[rev-vdW-DF2] CH3 on Cl-precovered Rh(211) (5.6 Cl/nm²), 1.07 nm² of surface per periodic cell: q_ads (Bader) = -0.07 e, work function change upon adsorption, ΔΦ = 0.00 eV, highest harmonic wavenumber of the adsorbate = 3055 cm⁻¹
[rev-vdW-DF2] H atom adsorbed on Ru(0001) at a B precoverage of 23.6 nm⁻², 1.02 nm² of surface per periodic cell (remark: the layer has a lower arrangement that the search missed; the search may have missed a lower arrangement of the layer): q_ads (Bader) = -0.62 e, work function change upon adsorption, ΔΦ = -0.17 eV, highest harmonic wavenumber of the adsorbate = 1806 cm⁻¹